PBEsol on rescaled r2SCAN geometries gives a free-standing (001) slab, 1.14 nm thick, of TaP (I4_1md, No. 109) (8-atomic-layer slab, asymmetric termination, ordered O adsorption on the Ta-terminated top side at a coverage of 9 × 10¹⁴ atoms/cm²) (remark: not checked against measurements) an energy of adsorption per oxygen atom from 1/2 O2, negative when bound, neglecting zero-point vibrations of -4.62 eV.